With HSE06 hybrid DFT, we obtain for monoclinic Cu₃(SeO₃)₂F₂ [C2/m] a computed monolayer band gap of 3.88 eV.
Calculations on triclinic C₆H₈Li₂O₄ [P-1] with HSE06 hybrid DFT yield a computed monolayer band gap of 6.33 eV.
Calculations on orthorhombic CuAsSe₂ [Pnma] with r²SCAN+rVV10 yield a computed monolayer band gap of 0.00 eV.
Calculations on LiBiO2 [Ibam] with HSE06 hybrid DFT yield a computed monolayer band gap of 3.56 eV.
Calculations on monoclinic PdV₂Te₆ [C2/m] with r²SCAN+rVV10 yield a computed monolayer band gap of 0.00 eV.
Calculations on monoclinic GdBiI₆ [C2] with HSE06 hybrid DFT yield a computed monolayer band gap of 3.84 eV.
With r²SCAN+rVV10, we obtain for rhombohedral Cr₃RhTe₈ [R-3m] a computed monolayer band gap of 0.00 eV.
With HSE06 hybrid DFT, we obtain for Sr2CdI6 [P-31m] a computed monolayer band gap of 4.07 eV.